First-principles data

When the recoil ejection of SiF from the surface of H/Si(110) (initially one H atop each surface Si) with 9.6 × 10¹⁴ cm⁻² of the H replaced by F (entire SiF fragment knocked perpendicularly away from the surface, initially held by 3 Si–Si bonds with its Si atom 1.34 Å lower than the highest atom, lateral cell area 1.25 nm², 0 K) is calculated with DFT-r2SCAN (remark: Bader's method divides the host's own bonds unreliably), the Bader charge on the kicked Si atom before the kick is 0.80 e and the mean partial charge from Bader analysis on the silicon attached to it before momentum transfer is 0.63 e.